Calculated properties

HSEsol predicts that the (110) face of Cl4 F2 Rb2 V1 (space group C2/m) (11.2 Å thick) has a max. atomic spin moment m_s of 0.810 μ_B.

LDA gives the (110) face of Fe1 Ge1 Ru1 Ti1 (space group F-43m) (4.2 Å thick) a max. atomic spin moment m_s of 0.971 μ_B.

rVV10 predicts that Cl6 H1 Os1 (space group C2/m) has a max. atomic spin moment m_s of 1.515 μ_B.

r²SCAN predicts that Cu1 Gd2 Rb1 S4 (space group Cmcm) has a max. atomic spin moment m_s of 6.988 μ_B.

DSH gives Rh substituting for Sr (10-fold site) in Sr3V2O8 (space group R-3m) (1 in 6) (remark: doubtful: differences from other cells or methods may come from unequal k-meshes, smearings or other settings) a max. atomic spin moment m_s of 2.409 μ_B.

vdW-DF-cx gives the (010) face of double perovskite Ca2NiWO6 (8.3 Å thick) a max. atomic spin moment m_s of 1.542 μ_B.

AM05+U gives åkermanite-type Sr2CuSi2O7 a max. atomic spin moment m_s of 0.728 μ_B.

HSE06 gives Co8 Ni2 Pt1 (space group C2/m) (remark: doubtful: the cells may be in different spin or electronic states, so their differences needn't come from the stated change) a max. atomic spin moment m_s of 2.190 μ_B.

PBEsol predicts that a (110)-cut slab of Fe1 Ta1 Zr2 (≈9-Å-thick layer) (remark: doubtful) has a max. atomic spin moment m_s of 0.000 μ_B.

r2SCAN+rVV10 predicts that a Va_{H}^{0} center (1-fold site) in H5 Mn1 Rb3 (space group I4/mcm) (36 atoms/cell) (remark: not the ground state) has a max. atomic spin moment m_s of 3.729 μ_B.

PBEsol predicts that a Va_{U}^{0} center in cesium uranate (space group Cmmm) (28 atoms/cell) (remark: doubtful) has a max. atomic spin moment m_s of 1.002 μ_B.

r²SCAN predicts that CuTiO3 (space group P-1) has a max. atomic spin moment m_s of 0.662 μ_B.

PBEsol predicts that a neutral N vacancy (next to 1 B) in Ga2BN3 (space group Imm2) (30-atom cell) has a max. atomic spin moment m_s of 0.195 μ_B.

PBEsol predicts that CeRh2Si2 (space group I4/mmm) has a max. atomic spin moment m_s of 0.336 μ_B, a N(E) within ~0.4 eV of E_F of 1.681 states/eV per atom and a spin polarisation near the Fermi level of 26.41 %. As measured, CeRh2Si2 (I4/mmm) has an ordered moment of 1.38 μB (for Ce, neutron scattering).

r²SCAN predicts that a H_{i}^{0} center in Ge2 O8 Sc1 Ta1 (space group I-4m2) (24 atoms/cell) (remark: doubtful: differences from other cells or methods may come from unequal k-meshes, smearings or other settings) has a max. atomic spin moment m_s of 0.450 μ_B.

PBEsol predicts that the (11-20) face of Cr1 F6 Rb1 (space group R-3) (3.8 Å thick) has a max. atomic spin moment m_s of 0.816 μ_B.

r²SCAN gives iron(II) selenate (space group Pmn21) (remark: not the ground state) a max. atomic spin moment m_s of 3.550 μ_B.

HSE06 predicts that a Mn_{Si} center in C1 N4 Si2 (space group Aea2) (25% Mn-doped) (remark: doubtful: two programs disagree under PBEsol) has a max. atomic spin moment m_s of 3.012 μ_B.

SCAN+rVV10 predicts that a N_{O} center (2-fold site) in silver arsenate (space group P-1) (1 in every 16 substituted) has a max. atomic spin moment m_s of 0.214 μ_B.

PBEsol gives a (110)-cut slab of Fe3 Mn1 Pd1 Pt1 (thickness ≈ 8 Å, indices referred to the ordered cell, Ni substituted for the outermost Mn) a max. atomic spin moment m_s of 3.043 μ_B.

HISS gives the (100) face of Li2 Mn1 O6 Te1 (space group C2) (9.5 Å thick) a max. atomic spin moment m_s of 2.762 μ_B.

r2SCAN+rVV10 predicts that the (0001) face of Ba2 F6 Ni1 (space group P-3m1) (9.0 Å thick) has a max. atomic spin moment m_s of 1.731 μ_B.

LDA gives the (11-20) surface of Cr2InCl6 (space group P-31m) (9.3 Å film) a max. atomic spin moment m_s of 3.452 μ_B.

r²SCAN predicts that the (10-10) face of F6 In1 Ni1 (space group R-3) (5.8 Å thick) has a max. atomic spin moment m_s of 2.079 μ_B.